Calculated properties

With r²SCAN, we obtain for the (010) surface plane of AgHg2InS4 [#8] (slab thickness = 10.3 Å) an electron affinity χ of 4.66 eV.
Calculations on the (110) surface plane of Ca4Mg [#87] (slab thickness = 6.8 Å) with rev-vdW-DF2 yield a vacuum work function of 3.06 eV.
With PBEsol, we obtain for a (11-20)-oriented film of LaYO2 (thickness t ≈ 13 Å (ordered-cell indices), Sc substitution at the outermost La sites) an average nearest-neighbor distance of 2.162 angstrom, a thickness d from the bottommost to the topmost atom of 11.20 angstrom and a nearest-neighbour separation between a substitutional atom and the host film of 1.984 angstrom.
Calculations on the (100) surface of NbPt [Pmma] (9.2 Å film) with r²SCAN yield a density of states within about 0.2 eV of the Fermi energy of 0.992 states/eV per atom.
With r²SCAN+rVV10, we obtain for In substituting for Pt (In_Pt) (next to 3 S and 3 Se) in a sheet of VPt3S4Se4 (1 in every 9 substituted) a ΔE_sub of -0.11 eV.
With PBEsol, we obtain for a (100)-oriented film of Co3Pt2Ni4 (thickness t ≈ 11 Å (ordered-cell indices), Fe substitution at the outermost Ni sites) an average nearest-neighbor distance of 2.445 angstrom, a thickness d from the bottommost to the topmost atom of 10.10 angstrom and a nearest-neighbour separation between a substitutional atom and the host film of 2.456 angstrom.
With PBEsol, we obtain for ScFe6Ge4 [#166] (remark: not the ground state) an average volume per atom of 12.6 Å³ per atom.
Calculations on the (100) surface plane of WTiSiGe3 [#5] (slab thickness = 6.3 Å) with HSE06 yield a vacuum work function of 4.51 eV.
With SevenNet-0 (machine-learned potential), we obtain for nickel diantimonide [#205] (remark: without LO-TO splitting) a highest-frequency Γ mode without LO–TO splitting of 169 cm⁻¹.
With r²SCAN, we obtain for the (11-20) surface plane of Hf3RhS6 [#148] (slab thickness = 6.1 Å) a surface formation energy of 0.71 J m-2.
With mBEEF, we obtain for a neutral Si vacancy (site 2 of 4) in Si7C3 [I-4m2] (50-atom cell, C-rich) (remark: doubtful: it includes the strain energy of another functional's geometry) a formation enthalpy of -2.61 eV.
Calculations on Ga substituting for Al (GaAl) (site 2 of 5) in InAl5P2Sb4 [#8] (20% Ga doping) with PBEsol yield a calculated E_gap (HOMO-LUMO) of 0.000 eV.